Computed values

compound	space group	functional	superconducting transition temperature for μ* = 0.10 [K]	superconducting transition temperature for μ* = 0.16 [K]
SnTa3S6	P63/mcm	DFT-r2SCAN	0.49	0.00
B2 RuZr	-	DFT-r2SCAN	0.00	0.00